C diffusion from a deeper to a shallower site at Al/Sc-terminated Al3Sc(111), 1.1 C atoms/nm², from its most stable site up to 2.15 Å deep to that on the surface by r2SCAN+rVV10 + harmonic transition-state theory on rescaled rev-vdW-DF2 geometries and vibrations (remark: not checked against measurements) => log10 of the rate constant in s⁻¹ (200 °C) -0.5, log10 of the rate constant in s⁻¹ (300 °C) 1.9, log10 of the rate constant in s⁻¹ (400 °C) 3.6
amorphous MoO3 with 4.1 OH per nm² (a model of molybdenum's native oxide), reaction O-H* + Hf(NMe2)4 → O-Hf(NMe2)3* + HNMe2 (Hf(NMe2)4 = tetrakis(dimethylamido)hafnium) at a full inhibitor layer of aniline (bound by aniline + OH* → C6H6N* + H2O; 2.7 per nm²), 1.46 nm² cell by r2SCAN+rVV10 (remark: not checked against measurements; one patch of a glass that a learned potential made) => reaction energy (from the separated reactants to the adsorbed products) -2.90 eV